Task: estimate the r2SCAN+rVV10 result for the reaction [C4H9S]* + Ru(EtCp)2 → EtCp* + [C4H9S]Ru(EtCp)* (Ru(EtCp)2 = bis(ethylcyclopentadienyl)ruthenium) at a full inhibitor layer of butanethiol (bound by BuSH + OH* → C4H9S* + H2O; 3.0 per nm²), less one molecule per cell, on hydroxylated m-ZrO2(-111) slab carrying 4.5 bridging OH per nm² (slab cell with a surface area of 1.33 nm²) (remark: not checked against measurements; the separated products may be too high).
Answer: reaction energy including product desorption, relative to the separated reactants 2.88 eV

Q: What does optB88-vdW//r2SCAN+rVV10 give for the reaction O-H* + RuCpEt(CO)2 → O-Ru(C5H5)(CO)2* + C2H6 (RuCpEt(CO)2 = dicarbonyl(cyclopentadienyl)(ethyl)ruthenium) at a full inhibitor layer of (dimethylamino)trimethylsilane (bound by SiMe3(NMe2) + H* → SiC3H9* + C2H7N; 2.8 per nm²), less one molecule per cell, on a-SiO2 slab with 4.1 surface OH per nm² (slab cell with a surface area of 1.45 nm²) (remark: not checked against measurements; a spectator ligand has slipped on or left its metal; one patch of a glass that a learned potential made; the slab has a lower form)?
A: The E_TS relative to the separated reactants is 1.76 eV, the barrier height measured from the adsorbed state is 2.71 eV and the E_TS(inhibited) − E_TS(uninhibited), each at its best site is 1.92 eV.

Task: estimate the HSE06 (relaxed in HSE06) result for self-trapped holes (a peroxide at charge +2) in amorphous In-Zn oxide (In:Zn = 1:3) (on atoms within a few Å of an O site at the top of the valence band, originally bonded to Zn at 1.98 Å, Zn at 1.98 Å, In at 2.07 Å, Zn at 2.14 Å) (remark: a learned potential made the glass; not checked against measurements, and a related check on crystals missed; one site in one model).
Answer: transition level (0/+2) below E_c 1.34 eV, double donor level (+1/+2) below E_c 1.05 eV, donor level (0/+1) below E_c 1.62 eV, transition level (0/+2) above E_v 0.85 eV, double donor level (+1/+2) above E_v 1.13 eV and donor level (0/+1) above E_v 0.56 eV

Q: What does optB88-vdW//rev-vdW-DF2 give for ring-C6 adsorbed on Al-terminated Al3Ti(110) (ring-C6: a ring of bare carbon atoms) (remark: the same calculation in rev-vdW-DF2 missed its lab check; the surface itself rearranges)?
A: The E_form using CH4 gas and H2 gas as references is 10.30 eV.

Q: What does CCSD(T)//PBE0-D3(BJ) give for the gas-phase reaction La(vinyl)Cl2 → LaCl2 + vinyl (remark: not checked against measurements)?
A: The bond dissociation enthalpy at 298 K is 335.0 kJ/mol.

Q: What does transition-state theory on RPBE//r2SCAN+rVV10 give for the reaction CH3* + H* → CH4(g) (recombinative desorption) at the two atoms of one dimer (Ge-CH3 and Ge-H) on otherwise H-covered Ge(001)-2×1 (2.56 nm² cell) (remark: r2SCAN+rVV10 missed its lab check on barriers)?
A: The common logarithm of the reaction rate constant over the barrier (s⁻¹) at T = 300 °C is -5.1, the common logarithm of the reaction rate constant over the barrier (s⁻¹) at T = 400 °C is -2.3 and the common logarithm of the reaction rate constant over the barrier (s⁻¹) at T = 500 °C is -0.2.

Task: estimate the r2SCAN result for substitutional Pd on the Ni site complexed with a vacant Ni site in MnP-type NiSi (Pnma, #62) (at the lowest point of the migration energy curve) (remark: a rival form or path lies close; not checked against measurements).
Answer: P_min, lowest principal value of the elastic dipole tensor P_ij (P > 0 for expansion) 0.1 eV, intermediate principal elastic dipole component (sign convention: positive = expansive) 1.8 eV and largest eigenvalue of the defect force-dipole tensor (positive when the defect expands the lattice) 2.6 eV

Task: estimate the rev-vdW-DF2 result for phosphorus adatom layer on the silicon-terminated (112) surface of the tetragonal polymorph of MoSi2 (lateral cell area: 1.24 nm²) (remark: the surface itself rearranges; at best metastable in rev-vdW-DF2; may be far too high, as forms that rebuild the surface were set aside).
Answer: work function at a coverage of 16.9 per nm² 4.79 eV and mean Bader partial charge summed over each adsorbate, at 16.9 adsorbates per square nanometer -0.29 e

Q: What does r2SCAN ΔSCF on r2SCAN+rVV10 geometries give for an O atom (bonded to C, and to Ru of the surface) of intact adsorbed acetic acid on clean (0001) surface of ruthenium (coverage 0.99 × 10¹⁴ cm⁻²)?
A: The Fermi-referenced O 1s XPS binding energy calibrated to a single measured peak is 532.27 eV.

Task: estimate the r2SCAN result for substitutional As on the O site in β-Ga2O3 (C2/m, #12) (O site in a shell of 4 Ga, mean radius 2.01 Å, charge states +4 and +3 with net moments of 1 μB and 0 μB respectively) (remark: it has rearranged away from the named sites; one charge is never the lowest (negative U); an unsure charge correction; the host also self-traps holes; such energies were too low in their lab check).
Answer: E_abs for hole photoemission to the valence band from q = +4 (vertical) 2.39 eV

Q: What does r2SCAN-D4/SMD//B3LYP-D4 with 12 explicit outer waters give for the complex-formation step [Ru(HO2)2(H2O)4]⁺ + HO2⁻ → [Ru(HO2)3(H2O)3] + H2O in aqueous medium (ligand, in any protonation state: peroxide) (remark: the same calculation in ωB97M-V/SMD missed its lab check; the method's mean absolute error on like measurements is 1.9 log units)?
A: The log10 K_assoc at T = 25 °C is 7.3.

Task: estimate the optB88-vdW//r2SCAN+rVV10 result for the reaction Ru(tmm)(CO)3 → Ru(tmm)(CO)2* + CO (Ru(tmm)(CO)3 = tricarbonyl(trimethylenemethane)ruthenium) at a full inhibitor layer of bis(dimethylamino)dimethylsilane (bound by SiMe2(NMe2)2 + H* → SiC4H12N* + C2H7N; 2.0 per nm²) on β-Si3N4(0001) with 6.0 OH/nm² and 6.0 NH/nm² (slab cell with a surface area of 1.50 nm²) (remark: not checked against measurements; from a constrained structure, not a true saddle; the slab has a lower form).
Answer: E_TS relative to the separated reactants 3.13 eV, barrier height measured from the adsorbed state 3.69 eV and E_TS(inhibited) − E_TS(uninhibited), each at its best site 2.19 eV

Task: estimate the r2SCAN+rVV10 result for 3L WSe2 (AbA/BcB/CbC) (stacking listed bottom to top, anions in uppercase).
Answer: lattice constant a (taken from the isolated layer and kept fixed) 3.303 Å

Task: estimate the LAK + Boltzmann transport with a constant mean free path result for Li2AgIn (F-43m, #216) (r2SCAN-relaxed structure) (remark: the same calculation in r2SCAN missed its lab check).
Answer: initial slope dρ_H/dB of the ordinary Hall resistivity at 295 K (negative if electron-like) 0.682 ×10⁻¹⁰ m³/C

Q: What does transition-state theory on r2SCAN+rVV10 give for the reaction AsH3(g) → AsH2* + H* (dissociative adsorption; AsH2 goes to the Ga atom and H to the Si atom) at the two atoms of one dimer (bare Si and bare Ga) on bare silicon (001) wafer surface, 2×1 reconstructed (lateral cell area of 2.36 nm²) (remark: this method missed its lab check on barriers; a lower path may exist)?
A: The log rate (base 10, s⁻¹ per free site) with the gas at 1 Torr as the initial state, at 400 °C is 2.7, the log rate (base 10, s⁻¹ per free site) with the gas at 1 Torr as the initial state, at 600 °C is 2.9, the log rate (base 10, s⁻¹ per free site) with the gas at 1 Torr as the initial state, at 800 °C is 3.0 and the log rate (base 10, s⁻¹ per free site) with the gas at 1 Torr as the initial state, at 1000 °C is 3.1.

Task: estimate the ωB97M-V//r2SCAN+rVV10 result for the etch reaction MgCl2(s) + 2 N2H4(g) → MgCl2(N2H4)2(g) of MgCl2 (bulk) (R-3m) (remark: only r2SCAN+rVV10 has a lab check's verdict).
Answer: overall reaction energy, normalised to the number of atoms removed 0.03 eV

Task: estimate the scalar-relativistic r2SCAN result for a pair of neutral Ar and Tl atoms in vacuum (lowest state found, V(r)/(Z_1Z_2e²/4πε_0r)) (remark: not checked against measurements).
Answer: ratio of the interatomic potential to the unscreened nuclear Coulomb repulsion at 0.7 Å 0.0232, ratio of the interatomic potential to the unscreened nuclear Coulomb repulsion at 0.8 Å 0.0161 and ratio of the interatomic potential to the unscreened nuclear Coulomb repulsion at 0.9 Å 0.0114

Q: What does optB88-vdW on rev-vdW-DF2 geometries give for an ordered monolayer of the alkyne C20H38 (R-C≡CH → RCC* + ½ H2, R = octadecyl) on (111) face of bare copper (3.64 molecules/nm², 1 per cell) (remark: not checked against measurements; noisy by about 0.05 eV)?
A: The work function of the surface without the monolayer is 5.08 eV.

Task: estimate the r2SCAN-D4/SMD//B3LYP-D4 result for the wet-etch step in which aqueous HF2⁻ breaks the Ge-H bond of SiGe (modeled as the cluster Ge(SiH3)2F-H) (reactants plus 3 explicit H2O, etchant conc. 1 M, direct non-adduct route) (remark: this method missed its lab check; ωB97M-V's barriers for Ge and SiGe are far above those from measured etch rates).
Answer: Gibbs free energy barrier at 25 °C (largest rise from the reactants or any preceding minimum) 103.2 kJ/mol and per-bond log10 TST rate (rate in s⁻¹) for 1 M etchant at T = 25 °C -5.3

Q: What does r2SCAN give for a Ga atom (bonded to 4 O; 3.74 Å from the defect) at an O vacancy (charge 0; the missing O was bonded to 2 In and 2 Zn; nearest metals In at 1.8 Å, In at 2.2 Å, Zn at 2.4 Å, Zn at 3.0 Å and Zn at 3.4 Å) in amorphous 1:1:4 indium-gallium-zinc oxide (remark: not checked against measurements; a learned potential made the glass; it may ionize in a larger cell; with the core hole its sign may differ)?
A: The initial-state Ga 1s core-level binding energy shift relative to the Ga average in the defect-free film is -0.05 eV and the defect-induced initial-state shift in the Ga 1s binding energy of the same atom is 0.15 eV.

Q: What does r2SCAN give for an In atom (bonded to 6 O at 2.09 to 2.31 Å) in amorphous 10:1:1 indium-gallium-zinc oxide (pristine structure from quench run 1) (remark: such values missed their lab check, which had only other elements; a learned potential made the glass; the sign means little, as η is near 1)?
A: The quadrupole coupling constant C_Q of ¹¹⁵In is 59 MHz and the electric field gradient asymmetry parameter is 0.97.

Q: What does r2SCAN give for an interstitial O2 molecule in amorphous In2O3 (charge 0, as a triplet O2 molecule, with O bonded to In at 2.62 Å, In at 2.64 Å, and O bonded to no metal) (remark: a learned potential made the glass)?
A: The length of the O-O bond is 1.232 Å, the ω_max of the defect (harmonic, host fixed) is 1372 1/cm and the mean QTAIM charge of those O atoms is -0.12 e.

Q: What does ωB97M-V//ωB97X-D3(BJ) give for gaseous BCl3(NHMe2) (name: trichloro(dimethylamine)boron) (remark: the ion is at best metastable)?
A: The B 2p character of the excess-electron orbital in the fragmented anion is 35 %, the Cl 3p character of the excess-electron orbital in the fragmented anion is 27 %, the B 2s character of the excess-electron orbital in the fragmented anion is 17 %, the excess-electron MO character beyond the occupied free-atom AO shells in the dissociated anion is 16 % and the √⟨r²⟩ for the orbital holding the added electron in the fragmented anion is 1.9 Å.

Task: estimate the r2SCAN+rVV10 result for tetragonal (P42/nmc) Hf0.5Zr0.5O2:Sb with Sb at a cation-site fraction of 18.8% and compensating V_O at an O-site fraction of 4.69% (fully relaxed, single Hf13Zr13Sb6O61 SQS) (remark: not checked against measurements; the tetragonal cell is distorted, and is tetragonal only on average).
Answer: calculated E_g (counting any defect levels) 3.0 eV

Task: estimate the optB88-vdW//rev-vdW-DF2 result for the surface reaction CCHCH(O)CH2CC_ads → CCCH2CH(O)CC_ads + H_ads on single-crystal W(110) (remark: not checked against measurements).
Answer: Δ_rE for separately adsorbed species -0.11 eV

Task: estimate the harmonic transition-state theory on rev-vdW-DF2 result for the reaction MoO(CH3)Cl* → MoOCl* + CH3* on Mo(110) (remark: this method missed its lab check on barriers; an earlier saddle may be higher).
Answer: lg(k_fwd/s⁻¹) at 200 °C 12.1, lg(k_fwd/s⁻¹) at 300 °C 12.2, lg(k_fwd/s⁻¹) at 400 °C 12.2 and 300 °C reverse rate constant per site at unit coverages, log10(k/s⁻¹) 6.6

Q: What does PBEsol ΔSCF on r2SCAN geometries give for a vacancy of N in h-BN (P63/mmc) (at the measured lattice, charge -1, atom: N with 3 B at 1.43 to 1.48 Å, 2.5 Å from the defect) (remark: such values missed their lab check)?
A: The ΔE_B(N 1s) relative to the perfect crystal is -1.23 eV.

Task: estimate the PBE0-D3(BJ)/SMD//B3LYP-D4 result for neutral Si–O bond hydrolysis in Si(OH)3–OSi(OH)3 (SiO2 cluster model) in water (associative reaction in pure water with 3 more waters included explicitly) (remark: this method missed its lab check).
Answer: Gibbs free energy barrier at 25 °C (largest rise from the reactants or any preceding minimum) 79.7 kJ/mol and per-bond log10 TST rate (rate in s⁻¹) in water alone at T = 25 °C -1.2

Q: What does HISS give for substitutional Cl on the O site in amorphous In-Ga-O (In:Ga = 2:1) (O site with bonds to Ga (1.86, 1.94 Å) and In (2.26 Å) before defect formation, ε_F at the CBM, μ = ½E(Cl2) and ½E(O2)) (remark: a learned potential made the glass; not checked against measurements; one site in one model)?
A: The energy required to form the defect in charge state +1 is 2.06 eV.

Q: What does r2SCAN+rVV10 give for a coherent epitaxial Zr film on Nb(100) (2-monolayer film)?
A: The workfunction is 3.95 eV, the shortest bond from the contact layer to a substrate Nb atom is 3.00 Å, the first-layer Bader charge per atom is 0.55 e, the magnitude of the Hirshfeld spin moment per top-layer atom is 0.56 Bohr magnetons and the first moment of the top layer's d-projected DOS relative to E_F is 1.49 eV.

Task: estimate the DD-PBE0 result for substitutional N on the O site in amorphous Ga-Zn-O (Ga:Zn = 1:1) (O site with bonds to Ga (1.83, 1.88 Å) and Zn (1.99 Å) before defect formation, ε_F at the CBM, μ = ½E(N2) and ½E(O2)) (remark: a learned potential made the glass; not checked against measurements, and a related check on crystals missed; one site in one model).
Answer: energy required to form the defect in charge state +1 6.36 eV and energy required to form the defect in charge state -1 2.69 eV

Task: estimate the r2SCAN-D4//PBE0-D3(BJ) result for the gas-phase reaction PdCp(allyl) + H2 → Pd(allyl)H + CpH (remark: not checked against measurements).
Answer: molar enthalpy of reaction, Δ_rH_m, at 298 K 139.1 kJ/mol